{"formula": "amorphous InGaZnO4 cooled from the melt at 3 K/ps", "case": "Ga atom (bonded to 4 O; 2.44 Å from the defect) at interstitial H (charge -1; as a hydroxyl; nearest metals Ga at 2.4 Å, Zn at 2.5 Å, Ga at 2.5 Å, Zn at 2.7 Å and Zn at 2.8 Å)", "xc": "DFT (r2SCAN)", "remark": "such values missed their lab check; a learned potential made the glass; it may ionize in a larger cell; metals trap two of the electrons, and in HSE06 such forms are almost never as stable as charge +1; includes a lasting rearrangement of the glass", "⁷¹Ga quadrupole coupling C_Q (eQV_zz/h) [MHz]": -21.8, "EFG asymmetry parameter η": 0.16}
{"formula": "Zn-Hf co-doped wurtzite GaN with 25% Zn and 25% Hf on the cation sites", "case": "stress-free, one quasi-random Ga24Zn12Hf12N48 cell, lowest unconstrained path found for polarization reversal in 48 formula units", "xc": "r2SCAN+rVV10", "remark": "not checked against measurements", "energy barrier for polarization reversal [meV per formula unit]": 77.1}